r2SCAN run on MoRu3 in #194, dilute limit of Ta doping finished: solution energy of Ta = -0.63 eV, enthalpy of solution of Ta at saturation = 0.41 eV, V(cell with one Ta solute) − V(pristine cell) = 2.2 Å^3